DFT results

AlSiS3 (P-31m)
functional: LDA
elastic constant C33: 30.93 GPa
elastic constant C44: 3.95 GPa
Poisson's ratio (Hill average): 0.271

trigonal Y3PdHg2 (P-3m1)
functional: HSE06
elastic constant C33: 135.2 GPa
elastic constant C44: 32.75 GPa
Poisson's ratio (Hill average): 0.307
longitudinal speed of sound in a polycrystal: 3.709 km/s
transverse speed of sound in a polycrystal: 1.958 km/s
elastic Debye temperature: 225.2 K